Simulation summary

At the r²SCAN+rVV10 level, Zr3MnN5 (No. 10) shows a ρ_calc of 5.52 g/cm³, a formation energy with respect to competing phases of 57 meV/atom and a cohesion energy of 6.59 eV atom⁻¹.

At the r²SCAN+rVV10 level, WMnZn2S6 (No. 12) shows a ρ_calc of 4.97 g/cm³, a formation energy with respect to competing phases of 265 meV/atom, a cohesion energy of 4.01 eV atom⁻¹ and a density of states at the Fermi energy of 0.39 per eV per atom.

At the r²SCAN level, Ir3Ca (No. 194) shows a ρ_calc of 14.61 g/cm³, a formation energy with respect to competing phases of 89 meV/atom, a cohesion energy of 6.18 eV atom⁻¹ and a density of states at the Fermi energy of 1.06 per eV per atom.

According to r²SCAN+rVV10, SbAsTe2Se (C2/m) has a ρ_calc of 6.04 g/cm³, a formation energy with respect to competing phases of 15 meV/atom and a cohesion energy of 2.82 eV atom⁻¹.

According to r²SCAN+rVV10, YIF8 (No. 4) has a ρ_calc of 3.87 g/cm³, a formation energy with respect to competing phases of 59 meV/atom and a cohesion energy of 4.08 eV atom⁻¹.

At the r²SCAN level, Sc3SrAs3 (No. 156) shows a ρ_calc of 4.28 g/cm³, a formation energy with respect to competing phases of 107 meV/atom, a cohesion energy of 4.52 eV atom⁻¹ and a density of states at the Fermi energy of 0.25 per eV per atom.

At the r²SCAN level, Al3RhFe2 (No. 12) shows a ρ_calc of 6.33 g/cm³, a formation energy with respect to competing phases of 42 meV/atom, a cohesion energy of 4.77 eV atom⁻¹ and a density of states at the Fermi energy of 0.38 per eV per atom.

According to r²SCAN, ScYB2O6 (No. 2) has a ρ_calc of 4.10 g/cm³, a formation energy with respect to competing phases of 23 meV/atom and a cohesion energy of 7.06 eV atom⁻¹.

At the r²SCAN level, HfAg2O3 (No. 19) shows a ρ_calc of 8.13 g/cm³, a formation energy with respect to competing phases of 36 meV/atom and a cohesion energy of 5.38 eV atom⁻¹.

According to r²SCAN, AlCaGe3 (No. 160) has a ρ_calc of 4.06 g/cm³, a formation energy with respect to competing phases of 126 meV/atom, a cohesion energy of 3.75 eV atom⁻¹ and a density of states at the Fermi energy of 0.36 per eV per atom.

According to r²SCAN, Al2ZnMn (No. 123) has a ρ_calc of 5.00 g/cm³ and a density of states at the Fermi energy of 0.369 per eV per atom.

According to r²SCAN, Mn3B4 (No. 71) has a ρ_calc of 6.07 g/cm³, a formation energy with respect to competing phases of 20 meV/atom, a cohesion energy of 5.31 eV atom⁻¹ and a density of states at the Fermi energy of 0.26 per eV per atom. As measured, Mn3B4 (Immm) has a density of 6.12 g/cm³.

According to r²SCAN, Yb (Fm-3m) has a ρ_calc of 8.18 g/cm³, a cohesion energy of 2.02 eV atom⁻¹ and a density of states at the Fermi energy of 0.754 per eV per atom. When it is measured, the density is 6965 kg/m³ (293 K) and the cohesive energy is 1.6 eV per atom (0 K).

According to r²SCAN, Cu2Ga2O5 (P-1) has a ρ_calc of 6.14 g/cm³, a formation energy with respect to competing phases of 47 meV/atom and a cohesion energy of 4.53 eV atom⁻¹.

At the r²SCAN level, ReZrO4 (No. 109) shows a ρ_calc of 7.84 g/cm³, a formation energy with respect to competing phases of 150 meV/atom and a cohesion energy of 6.64 eV atom⁻¹.

At the r²SCAN+U level, LaAcCu2O6 (R32) shows a ρ_calc of 8.28 g/cm³ and a formation energy with respect to competing phases of 14 meV/atom.

At the r²SCAN level, Zr6SnSi2 (P-62c) shows a ρ_calc of 6.38 g/cm³, a formation energy with respect to competing phases of 48 meV/atom, a cohesion energy of 5.90 eV atom⁻¹ and a density of states at the Fermi energy of 0.39 per eV per atom.

According to r²SCAN+rVV10, NbAuSbTe4 (No. 62) has a ρ_calc of 7.72 g/cm³, a formation energy with respect to competing phases of 32 meV/atom, a cohesion energy of 3.62 eV atom⁻¹ and a density of states at the Fermi energy of 0.18 per eV per atom.

At the r²SCAN+rVV10 level, Ge5Te3 (No. 11) shows a ρ_calc of 5.35 g/cm³, a formation energy with respect to competing phases of 55 meV/atom and a cohesion energy of 3.47 eV atom⁻¹.

At the r²SCAN+U level, Ni2Ga2O5 (P21/m) shows a ρ_calc of 6.27 g/cm³ and a formation energy with respect to competing phases of 37 meV/atom.

According to r²SCAN, niobium oxyphosphate (NbPO5) (No. 46) has a ρ_calc of 4.35 g/cm³ and a cohesion energy of 5.84 eV atom⁻¹.

At the r²SCAN+U level, gallium ferrite (FeGaO3) (No. 194) shows a ρ_calc of 5.48 g/cm³. Experimentally, FeGaO3 (phase not stated) has a density of 5.53 g/cm³ (Ga(2-x)Fe(x)O3 with x about 1, orthorhombic).

According to r²SCAN, In2Na3 (No. 199) has a ρ_calc of 2.99 g/cm³, a formation energy with respect to competing phases of 132 meV/atom, a cohesion energy of 1.68 eV atom⁻¹ and a density of states at the Fermi energy of 0.38 per eV per atom.

At the r²SCAN+rVV10 level, Pt2LaPO (No. 63) (without spin polarization) shows a ρ_calc of 11.28 g/cm³, a cohesion energy of 6.39 eV atom⁻¹ and a density of states at the Fermi energy of 0.331 per eV per atom.